InIrSc2O8 (#65), neutral vacant oxygen site (next to 1 Ir), 24-atom cell by DFT-HSE06 => density of states within about 0.4 eV of the Fermi energy 0.224 states/eV per atom
VTiC (#122) by DFT-r2SCAN => calculated electronic band gap 0.00 eV